DFT results

According to r2SCAN, Ti3PtZn2 [#99] has an average Bader charge of Ti of 0.92 e, an average Bader charge of Pt of -1.43 e and an average Bader charge of Zn of -0.67 e.
At the r2SCAN+rVV10 level, AgAuAl2Te4 [I-4] shows a volume per atom of 29.9 Å3/atom.
At the r2SCAN level, KLuP2O7 [#14] shows an average Bader charge of K of 0.91 e, an average Bader charge of Lu of 2.33 e, an average Bader charge of P of 3.88 e and an average Bader charge of O of -1.57 e.
At the r2SCAN+rVV10 level, Rb2CrTiS4 [#70] shows a first-neighbor distance r(Ti–S) of 2.28 Å, a first-neighbor distance r(Cr–S) of 2.32 Å and a first-neighbor distance r(Rb–S) of 3.47 Å.
At the r2SCAN level, CaLaSi3 [#63] shows a principal EFG component Vzz at the Ca site of -0.26 ×10²¹ V/m², a Ca quadrupolar asymmetry parameter ηQ of 0.09, a magnitude of e²qQ/h at the Ca site of 0.260 MHz, a highest ν_NQR(Ca) of 0.056 MHz, a principal EFG component Vzz at the La site of -2.58 ×10²¹ V/m² and a La quadrupolar asymmetry parameter ηQ of 0.71.
According to r2SCAN+U, Sr2LaFe2O7 [#139] has a log-log slope of magnetic moment versus volume of 0.06 and a bulk modulus (K) of 150 GPa.
At the r2SCAN level, ScGa2AlS6 [#15] shows an E(VB) − E(VB−1) of 0.34 eV.
According to r2SCAN, Y3InGe [#42] has an electron occupation of the 4s subshell per germanium atom of 1.4, a centroid of the occupied Ge 4s PDOS (EF = 0) of -8.51 eV, an electron occupation of the 4p subshell per germanium atom of 3.2 and a centroid of the occupied Ge 4p PDOS (EF = 0) of -2.24 eV.